Compound & Case & Functional & Bond distance of the new Ga-Si bond in the product state [Å] & Bond distance of the new C-Si bond in the product state [Å] \\
\hline
otherwise H-saturated Si(110) & reaction Ga(CH3)3(g) → Ga(CH3)2* + CH3* (dissociative adsorption) at two bonded surface atoms (bare Si and bare Si), A = 1.25 nm² per surface cell & r2SCAN+rVV10 & 2.42 & 1.89 \\